DFT results

Compound	Space group	Method	Result
Mn2FeF6	P42/mnm	r2SCAN+U	mean Bader charge (Mn) 1.66 e; mean Bader charge (Fe) 1.61 e; mean Bader charge (F) -0.82 e
Th2Mn2Si2C	C2/m	r²SCAN	mean Bader charge (Th) 1.74 e; mean Bader charge (Mn) 0.41 e; mean Bader charge (Si) -1.25 e; mean Bader charge (C) -1.79 e
indium tin oxide In₁₅SnO₂₄	R3̄, rhombohedral	r²SCAN	mean Bader charge (In) 1.92 e; mean Bader charge (Sn) 2.49 e; mean Bader charge (O) -1.31 e
C₁₁H₁₈O₃	P2₁, monoclinic	r2SCAN+rVV10	mean Bader charge (C) 0.23 e; mean Bader charge (H) 0.06 e; mean Bader charge (O) -1.19 e
Y₃O₂N	Pnma, orthorhombic	r²SCAN	mean Bader charge (Y) 1.76 e; mean Bader charge (O) -1.59 e; mean Bader charge (N) -2.10 e
BaSrYCu₄O₈	Amm2, orthorhombic	r²SCAN	mean Bader charge (Ba) 1.56 e; mean Bader charge (Sr) 1.63 e; mean Bader charge (Y) 2.24 e; mean Bader charge (Cu) 1.11 e; mean Bader charge (O) -1.23 e
yttrium rhodium platinum silicide YRhPtSi₂	I4̄m2, tetragonal	r²SCAN	mean Bader charge (Y) 1.76 e; mean Bader charge (Rh) -0.85 e; mean Bader charge (Pt) -1.49 e; mean Bader charge (Si) 0.29 e
KNa2AcI6	R3	r2SCAN+rVV10	mean Bader charge (K) 0.84 e; mean Bader charge (Na) 0.87 e; mean Bader charge (Ac) 2.07 e; mean Bader charge (I) -0.77 e
YIrGa6	P4/mmm	r²SCAN	mean Bader charge (Y) 1.67 e; mean Bader charge (Ir) -1.42 e; mean Bader charge (Ga) -0.04 e
ScMnCoGe2	I-4m2	r²SCAN	mean Bader charge (Sc) 1.58 e; mean Bader charge (Mn) 0.47 e; mean Bader charge (Co) -0.25 e; mean Bader charge (Ge) -0.90 e
magnesium palladium tin silicide Mg₂Pd₅SnSi₂	P4/mbm, tetragonal	r²SCAN	mean Bader charge (Mg) 1.64 e; mean Bader charge (Pd) -0.90 e; mean Bader charge (Sn) 0.46 e; mean Bader charge (Si) 0.39 e
Zr₃Nb₂Ga₃ intermetallic	P6₃/mcm, hexagonal	r²SCAN	mean Bader charge (Zr) 1.15 e; mean Bader charge (Nb) 0.49 e; mean Bader charge (Ga) -1.48 e
ZrVCo intermetallic	Amm2, orthorhombic	r²SCAN	mean Bader charge (Zr) 1.24 e; mean Bader charge (V) -0.02 e; mean Bader charge (Co) -1.22 e
La₂IrPdP₂O₂	P4̄m2, tetragonal	r²SCAN	mean Bader charge (La) 2.01 e; mean Bader charge (Ir) -0.44 e; mean Bader charge (Pd) -0.15 e; mean Bader charge (P) -0.37 e; mean Bader charge (O) -1.35 e
CaMn4P12	Im-3	r²SCAN	mean Bader charge (Ca) 1.44 e; mean Bader charge (Mn) 0.70 e; mean Bader charge (P) -0.35 e
calcium platinum nitride Ca₂PtN₂	I4/mmm, tetragonal	r²SCAN	mean Bader charge (Ca) 1.49 e; mean Bader charge (Pt) -0.07 e; mean Bader charge (N) -1.45 e
calcium palladium oxide Ca₅PdO₆	C2/m, monoclinic	r²SCAN	mean Bader charge (Ca) 1.53 e; mean Bader charge (Pd) 0.83 e; mean Bader charge (O) -1.41 e
thallium plutonium vanadium oxide TlPuV₂O₈	C2/m, monoclinic	r2SCAN+U	mean Bader charge (Tl) 0.89 e; mean Bader charge (Pu) 2.75 e; mean Bader charge (V) 2.28 e; mean Bader charge (O) -1.02 e
Nd2Cu2Cd	P4/mbm	r²SCAN	mean Bader charge (Nd) 1.34 e; mean Bader charge (Cu) -0.99 e; mean Bader charge (Cd) -0.70 e
cesium rubidium silver chloride Cs₃Rb₂AgCl₆	C2/m, monoclinic	r2SCAN+rVV10	mean Bader charge (Cs) 0.84 e; mean Bader charge (Rb) 0.85 e; mean Bader charge (Ag) 0.63 e; mean Bader charge (Cl) -0.81 e
cesium technetium fluoride CsTcF₈	P4/nmm, tetragonal	r²SCAN	mean Bader charge (Cs) 0.97 e; mean Bader charge (Tc) 3.12 e; mean Bader charge (F) -0.51 e
potassium terbium indium chloride KTbIn₂Cl₆	R3, rhombohedral	r2SCAN+rVV10	mean Bader charge (K) 0.86 e; mean Bader charge (Tb) 2.12 e; mean Bader charge (In) 0.81 e; mean Bader charge (Cl) -0.77 e
Li3Mg2USe6	C2/m	r²SCAN	mean Bader charge (Li) 0.90 e; mean Bader charge (Mg) 1.69 e; mean Bader charge (U) 2.03 e; mean Bader charge (Se) -1.35 e
yttrium silver sulfide YAgS₂	P2/m, monoclinic	r²SCAN	mean Bader charge (Ag) 0.43 e; mean Bader charge (Y) 2.03 e; mean Bader charge (S) -1.23 e
thallium manganese ruthenium oxide TlMnRuO₆	P312, trigonal	r²SCAN	mean Bader charge (Tl) 1.73 e; mean Bader charge (Mn) 2.00 e; mean Bader charge (Ru) 2.15 e; mean Bader charge (O) -0.98 e
nickel platinum antimonide Ni₂PtSb₆	P3̄1m, trigonal	r²SCAN	mean Bader charge (Ni) -0.35 e; mean Bader charge (Pt) -0.86 e; mean Bader charge (Sb) 0.26 e
Sr₂CaPd₄In₃ intermetallic	P4̄m2, tetragonal	r²SCAN	mean Bader charge (Sr) 1.42 e; mean Bader charge (Ca) 1.30 e; mean Bader charge (Pd) -1.08 e; mean Bader charge (In) 0.06 e
Rb₂Au₂Pb intermetallic	C2/c, monoclinic	r²SCAN	mean Bader charge (Rb) 0.73 e; mean Bader charge (Au) -0.75 e; mean Bader charge (Pb) 0.03 e
LiZrPd intermetallic	P4/nmm, tetragonal	r²SCAN	mean Bader charge (Li) 0.85 e; mean Bader charge (Zr) 0.95 e; mean Bader charge (Pd) -1.71 e
SrZnAsF	P4/nmm, tetragonal	r²SCAN	mean Bader charge (Sr) 1.61 e; mean Bader charge (Zn) 0.52 e; mean Bader charge (As) -1.26 e; mean Bader charge (F) -0.87 e
bismuth aluminum ruthenium oxide BiAlRuO₆	P4₂nm, tetragonal	r²SCAN	mean Bader charge (Bi) 2.52 e; mean Bader charge (Al) 2.59 e; mean Bader charge (Ru) 2.01 e; mean Bader charge (O) -1.19 e
ordered Ba₁.₅Ca₀.₅Pb	Ibam, orthorhombic	r²SCAN	mean Bader charge (Ba) 1.12 e; mean Bader charge (Ca) 1.28 e; mean Bader charge (Pb) -2.32 e